With r²SCAN+rVV10, we obtain for a surface O atom (bonded to Si, and to Fe of the adsorbate; 0.4 Å below the adsorbate-free surface's top heavy atom) beside the adsorbed product of the step O-Fe(C5H5)* + H2S → O-Fe(SH)* + CpH (earlier: FeCp2 binds at O-H and loses Cp as CpH) on α-cristobalite SiO₂(101) surface with 4.9 single silanol groups per nm² (coverage 0.61 × 10¹⁴ cm⁻²) (remark: the product may have lower forms) a bond length O-Si of 1.60 Å and a bond length O-Fe (to the adsorbate) of 1.82 Å.